Simulation summary

Mg2 S3 Se1 Zn2 in Pm, #6 (+1.6% uniaxial strain along [010]) was studied in r2SCAN-L, where its computed minimum vertical band gap equals 2.663 eV.
Mg2 Sn2 Sr1 in I4/mmm, #139 was studied in r²SCAN, where its mean atomic volume equals 28.2 Å^3/atom.